First-principles data

AlCu4Ag2 (R3m); DFT (PBEsol) (remark: without LO-TO splitting); top zone-centre optical mode 298 cm⁻¹
ordered Al0.75In0.25O (Amm2); DFT (PBEsol); hole eff. mass (directional harmonic avg.) 0.955 mₑ; highest phonon frequency at q = 0 for the cell used in the calculation 700.4 cm⁻¹
scheelite-type ScVO4 (I41/a), Lu substituting for V, 1 in 8; DFT (PBEsol); total spin moment per cell 2 Bohr magnetons; maximum site-projected spin moment 0.258 Bohr magnetons
Al2Au4YMg (R-3m), neutral Au vacancy (14-fold site), calculated in a cell of 32 atoms; AM05; mean density of states in a window of roughly ±0.4 eV centred on E_F 0.382 states/eV per atom
La3Co (Pnma), (001) surface, 9.7 Å film; DFT (PBEsol); surface energy 1.04 J m-2
AlRu4Ti3 (I4/mmm); DFT (PBEsol); mean density of states in a window of roughly ±0.2 eV centred on E_F 0.381 states/eV per atom
Mo3Nb2 (R-3m), neutral Mo vacancy (next to 4 Mo and 4 Nb), Nb-rich environment, 35 atoms per supercell; hybrid DFT (HSE06) (remark: doubtful: it includes the strain energy of another functional's geometry); formation energy E_f 4.21 eV
Sn3RhLa (I4mm), neutral Sn vacancy (9-fold site), calculated in a cell of 25 atoms; GAM; mean density of states in a window of roughly ±0.4 eV centred on E_F 0.622 states/eV per atom
CrMo2HfN4 (Pm), neutral Hf vacancy (site 2 of 2), calculated in a cell of 32 atoms; hybrid DFT (HSE06); total spin moment per cell 0.055 Bohr magnetons; maximum site-projected spin moment 2.596 Bohr magnetons
Ga2AgAu5 (I4/mcm), Cu replacing Ag, 1 out of 4; DFT (PBEsol); substitutional energy 0.04 eV
AgAuPdY (100) (I-4m2), t_film = 6.2 Å; DFT (r2SCAN); mean density of states in a window of roughly ±0.2 eV centred on E_F 0.719 states/eV per atom
Al2MoTi (010) (Imm2), t_film = 12.6 Å; optB88-vdW (remark: doubtful: it includes the strain energy of another functional's geometry); surface energy 1.88 J m-2